Simulation summary

crystal  space group  case  functional  remark  result
initially bare Au(100), after adsorbing 5.9 F per nm²  -  1.34 nm² cell  RPBE//r²SCAN+rVV10  r2SCAN+rVV10 missed its lab check on level shifts  work function 6.77 eV; change in work function from the unmodified surface 1.92 eV
N adsorbed on clean Ag(111), coverage 10.4 nm⁻²  -  surface unit cell of 0.86 nm²  r²SCAN+rVV10  a rebuilt layer, which a real surface needn't reach; this method missed its lab check on level shifts  work function 5.99 eV; change in work function from the unmodified surface 1.48 eV
CTa  Fm-3m  free-standing 2.23 nm thick (100) film, 10-layer slab  RPBE on rescaled r²SCAN geometries  this method missed its lab check on elements' work functions  work function 3.53 eV
OsAl  Pm-3m  free-standing 2.97 nm thick (110) film, 14 atomic layers  PBEsol on rescaled r²SCAN geometries  this method missed its lab check on elements' work functions  work function 4.97 eV